First-principles data

r2SCAN+U predicts that BCrF₆ in No. 160 (remark: the magnetic order is undecided) has a magnetic moment of 0.1 μB/atom.
r2SCAN+rVV10 predicts that Ga₂TaTe₅ in No. 11 (remark: the magnetic order is undecided) has a magnetic moment of 0.0 μB/atom.
r²SCAN predicts that K₂O₆RuTa in No. 225 has a magnetic moment of 0.0 μB/atom.
r2SCAN+U gives FeLi₃O₄ in No. 31 a magnetic moment of 0.0 μB/atom.
r²SCAN gives Mn2GaSi in P4mm a magnetic moment of 0.0 μB/atom.
r2SCAN+rVV10 predicts that AgGeSiTe4 in P1 has a magnetic moment of 0.0 μB/atom.
vdW-DF3-opt2 gives cubic perovskite BaMoO₃ in No. 221 a magnetic moment of 0.0 μB/atom.
r2SCAN+rVV10 predicts that SO in I4 has a magnetic moment of 0.0 μB/atom.
HSE06+D3 predicts that Sb₂S₃ (antimony trisulfide) in No. 62 has a magnetic moment of 0.0 μB/atom.
r2SCAN+rVV10 gives AgGaNb₂S₅ in No. 11 a magnetic moment of 0.0 μB/atom.
r2SCAN+rVV10 gives S₅Sb₂Si in No. 18 a magnetic moment of 0.0 μB/atom.
r2SCAN+rVV10 predicts that ZnGa₂Te₄ (zinc gallium telluride) in No. 7 has a magnetic moment of 0.0 μB/atom.
r2SCAN+rVV10 predicts that SnSiO4 in P-421m has a magnetic moment of 0.0 μB/atom.
r²SCAN gives Cr₄CuS₈V in No. 51 a magnetic moment of 1.0 μB/atom.
r2SCAN+rVV10 gives F₂SSn in No. 1 a magnetic moment of 0.0 μB/atom.
HSE gives Ba3Re2O9 in C2 a magnetic moment of 0.1 μB/atom.
r2SCAN+U predicts that Mo3O5 in Pmmm has a magnetic moment of 0.0 μB/atom.
r²SCAN predicts that AuInO2 in R-3m has a magnetic moment of 0.0 μB/atom.
r²SCAN gives Bi₂O₃ (bismuth oxide) in No. 167 a magnetic moment of 0.0 μB/atom.
r²SCAN gives Ti2RuSi in Cm a magnetic moment of 0.0 μB/atom.
r²SCAN predicts that PKU-5 (Al4B6O15) has a magnetic moment of 0.0 μB/atom.
r2SCAN+rVV10 gives GeMoS₄Ti in No. 57 a magnetic moment of 0.0 μB/atom.
r2SCAN+rVV10 predicts that BiF₃Sc₂ in No. 38 has a magnetic moment of 0.0 μB/atom.
r2SCAN+D4 predicts that Fe₃S₃SeV in No. 9 has a magnetic moment of 0.0 μB/atom.
r²SCAN gives ThC (thorium monocarbide) in No. 63 a magnetic moment of 0.0 μB/atom.
r2SCAN+rVV10 gives H₁₀Hf₇O₁₂Ta₇ in No. 115 a magnetic moment of 0.0 μB/atom.
r²SCAN gives Co₂CuInMnSi in No. 99 a magnetic moment of 0.0 μB/atom.
r²SCAN predicts that C₅NbZr₅ in No. 12 has a magnetic moment of 0.0 μB/atom.
r²SCAN gives Al₂IrO₅ in No. 52 a magnetic moment of 0.0 μB/atom.
r2SCAN+U gives Cu₂O₄Si in No. 134 a magnetic moment of 0.0 μB/atom.
r2SCAN+U predicts that ZrTiO₄ (zirconium titanate) in No. 2 has a magnetic moment of 0.0 μB/atom.
HSE predicts that C₈Si₇Ti in No. 156 has a magnetic moment of 0.0 μB/atom.